Ta2Pd3Se8 [Pbam], selenium interstitial (Se_{i}) by r2SCAN with HSE06 band edges -> unpaired electrons (charge +2) 0.00, unpaired electrons (charge +1) 1, unpaired electrons (charge 0) 0.00
α-quartz SiO2 [P3221], Cr on Si's site by HSE -> zero phonon line (hole capture at charge -1) 4.63 eV, relaxation energy (hole capture at charge -1) 1.41 eV, mean phonon energy (hole capture at charge -1) 102 meV, classical barrier to nonradiative capture (hole capture at charge -1) 1.83 eV, emission peak if radiative (hole capture at charge -1) 3.22 eV, emission width at 300 K (hole capture at charge -1) 0.91 eV
Ti3AlN [Pm-3m], neutral Ti vacancy, Ti-rich by r²SCAN -> unrelaxed formation energy 2.00 eV, change of net moment 0.0 μB
LaMn4Al8 [I4/mmm], (101) surface, ending in half a plane of Al over Al and Mn2Al2 by r²SCAN -> work function 4.29 eV
monoclinic Cu2GeS3 [Cc], (010) surface, ending in CuGeS2 over Cu2S2, from the bulk band edges by HSE -> electron affinity 4.50 eV
VAs2 [C2/m], (20-1) surface, outermost layer As, subsurface As and V by r²SCAN -> outer atoms move out from slab middle (As) -0.04 Å
CaCdSn2Se4 [P2/m], cadmium-site indium (InCd) by r2SCAN+rVV10 with HSE06 band edges -> transition level above valence band (+1/0) 0.27 eV, transition level below conduction band (+1/0) 0.00 eV
Bi4CoAl7O18 [P2], (001) surface, ending in Bi (out of BiAl) over 2 O, Al (out of BiAl), O, O and Al2O, from the bulk band edges by r2SCAN+U -> electron affinity 2.77 eV